First-principles data

Calculations on an O atom (bonded to 2 In and 1 Zn; 3.21 Å from the defect) at interstitial H (charge -1; as H on metal; nearest metals Ga at 1.6 Å, Zn at 3.1 Å, Zn at 3.2 Å, Ga at 3.2 Å and Zn at 3.3 Å) in underdense amorphous InGaZnO4 of density 5.24 g/cm³ with LAK on r2SCAN geometries (remark: such values missed their lab check; a learned potential made the glass; usually not the lowest form at this charge) yield a quadrupole coupling C_Q of ¹⁷O of 4.67 MHz.